According to PET-OMat-S (machine-learned potential), Sr2PtAuZn2Si4 (C222) has a G_VRH of 43.43 GPa, a VRH-averaged elastic modulus E of 110.4 GPa, a frequency of the highest optical mode at Γ in the computed cell of 368.7 cm^-1, a ΔE_mix vs. I-4m2 SrAuZnSi2 and I-4m2 SrPtZnSi2 of -3.810 meV per atom, a polycrystalline Poisson's ratio ν (Hill average) of 0.272 and a longitudinal sound velocity vl (polycrystalline) of 4.438 km s⁻¹.
At the MACE-MPA-0 (machine-learned potential) level, Cu5Ag (F-43m) shows a G_VRH of 42.03 GPa, a VRH-averaged elastic modulus E of 111.6 GPa, a C11 of 150.9 GPa, a C12 of 86.26 GPa, a C44 of 50.11 GPa and a polycrystalline Poisson's ratio ν (Hill average) of 0.328.
According to MACE-MPA-0+D3(BJ) (machine-learned potential), Cu2In2SeSTe2 (C2) has a G_VRH of 17.10 GPa, a VRH-averaged elastic modulus E of 46.44 GPa, a polycrystalline Poisson's ratio ν (Hill average) of 0.358, a longitudinal sound velocity vl (polycrystalline) of 3.671 km s⁻¹, a polycrystalline transverse sound velocity of 1.728 km s⁻¹ and a Debye characteristic temperature from elastic data of 194.9 K.
At the PET-MAD-S 1.6 (machine-learned potential) level, Cd4Hg2S4TeSe (P1) shows a G_VRH of 13.66 GPa, a VRH-averaged elastic modulus E of 37.65 GPa, a frequency of the highest optical mode at Γ in the computed cell of 278.7 cm^-1, a ΔE_mix vs. Cm Cd2HgS2Te and Cm Cd2HgS2Se of 2.170 meV per atom, a polycrystalline Poisson's ratio ν (Hill average) of 0.378 and a longitudinal sound velocity vl (polycrystalline) of 3.426 km s⁻¹.
According to PET-OMAD-S (machine-learned potential), Sr2GaNbO6 (I4/m) (remark: doubtful: the cell is unstable against strain in DFT) has a G_VRH of 66.12 GPa, a VRH-averaged elastic modulus E of 174.8 GPa, a C11 of 272.7 GPa, a C12 of 86.95 GPa, a C13 of 119.5 GPa and a C33 of 282.2 GPa.
At the GGA-PBEsol level, ordered Mg0.5Hg0.5S0.5Se0.25Te0.25 (Cm) shows a G_VRH of 13.99 GPa, a VRH-averaged elastic modulus E of 38.26 GPa, a frequency of the highest optical mode at Γ in the computed cell of 336.1 cm^-1, a ΔE_mix vs. Cm Hg4S2SeTe and Cm Mg4S2SeTe of 17.20 meV per atom, a polycrystalline Poisson's ratio ν (Hill average) of 0.367 and a longitudinal sound velocity vl (polycrystalline) of 3.471 km s⁻¹.
According to PET-OMat-S (machine-learned potential), Li2CuBi (F-43m) has a G_VRH of 19.99 GPa, a VRH-averaged elastic modulus E of 52.16 GPa, a C11 of 53.97 GPa, a C12 of 39.81 GPa, a C44 of 38.75 GPa and a polycrystalline Poisson's ratio ν (Hill average) of 0.305.
At the PET-OMat-S (machine-learned potential) level, ZrTa3Cr8 (P-4m2) shows a G_VRH of 76.86 GPa, a VRH-averaged elastic modulus E of 207.2 GPa, a C11 of 333.3 GPa, a C12 of 165.8 GPa, a C13 of 181.2 GPa and a C33 of 317.3 GPa.